| compound | symmetry | system | method | remark | result |
|---|---|---|---|---|---|
| tetragonal strontium titanate | I4/mcm | Tc_Ti, defect charge +2, electron spin 1/2, point symmetry ~C1 | r2SCAN on HSE06 geometries | some of the distortion may be the host's own | spin population summed over all O atoms 0.27 electrons; spin population summed over all Sr atoms 0.01 electrons; spin population summed over all Tc atoms 0.68 electrons; spin population summed over all Ti atoms 0.04 electrons |
| m-zirconia | - | Sc_Zr, defect charge 0, electron spin 1/2, point symmetry ~C1 | hybrid DFT (HSE06) | a lower, rearranged state exists | spin population summed over all O atoms 1.04 electrons; spin population summed over all Sc atoms -0.01 electrons; spin population summed over all Zr atoms -0.03 electrons |